| compound | space group | system | method | remark | result | experiment |
|---|---|---|---|---|---|---|
| rhombohedral F6NaOs | R-3, #148 | - | r2SCAN | without LO-TO splitting | highest phonon wavenumber at q = 0 (without LO–TO splitting) 683 cm-1 | - |
| SrPd2In5 | C2/m | on the lattice of SrCu2In5 | PBEsol | - | average nearest-neighbor distance ⟨dNN⟩ 2.719 Å; average Pd-site bond length (7 nearest neighbors) 2.737 Å | - |
| tetragonal BaBiCaF | P4/nmm, #129 | - | AK13 | - | orientationally averaged electronic relative permittivity εr,∞ 6.112; long-wavelength refractive index n∞ averaged over polarisation directions 2.472 | - |
| skippenite (Bi2Se2Te) | R-3m, #166 | - | PET-OMat-S+D3(BJ) (machine-learned potential) | - | orientation-averaged phonon thermal conductivity at 300 K 1.949 W/m-K; phonon thermal conductivity κph in the plane normal to c at 300 K 2.494 W/m-K; phonon thermal conductivity along the c-axis at 300 K 0.859 W/m-K; κl,avg (300 K, no isotope scattering) 1.965 W/m-K | thermal conductivity 1.45 W/(m K) (n-type, conductivity 8.3e4 S/m), thermal conductivity 1.45 W/(m K) (n-type), thermal conductivity 1.45 W/(m K) (total, n-type) |
| tetragonal AlCo2Ni | P4/mmm, #123 | at 12 GPa | HSE06 | without LO-TO splitting | highest phonon wavenumber at q = 0 (without LO–TO splitting) 368 cm-1 | - |
| Ga5C3N | P63mc | - | LDA | doubtful: it includes the strain energy of another functional's geometry | heat of formation 0.30 eV per atom | - |
| rhombohedral Al4HgSSb4 | R3m, #160 | - | TASK | - | directional harmonic mean hole mass ⟨1/mh*⟩⁻¹ 0.248 m_e | - |
| monoclinic Ba2O6SnTi | C2/m, #12 | on the lattice of Ba2PbSnO6 | r2SCAN | doubtful: two programs disagree under PBEsol | lowest q = 0 optical phonon frequency ν_opt (minus sign if imaginary) 12.75 cm-1 | - |
| tetragonal Al2AsP | P-4m2, #115 | -2.4% uniaxial strain along [001] | PBEsol | - | atomic volume 21.4 Å³ per atom | - |
| trigonal Ba2BrH3 | P-3m1, #164 | - | PET-OMat-S (machine-learned potential) | without LO-TO splitting | highest phonon wavenumber at q = 0 (without LO–TO splitting) 869 cm-1 | - |
| trigonal Ge5S4Se2Sn | P-3m1, #164 | - | PET-OMAD-S (machine-learned potential) | - | C44 54.92 GPa; Poisson's ratio (Voigt–Reuss–Hill average) 0.294; polycrystalline longitudinal sound velocity 4.544 km s⁻¹; transverse elastic wave velocity in the polycrystal 2.456 km s⁻¹; Debye temperature from elastic wave velocities 297.9 K | - |
| orthorhombic GeS4Sn | Cmmm, #65 | - | r2SCAN | - | atomic volume 21.7 Å³ per atom | - |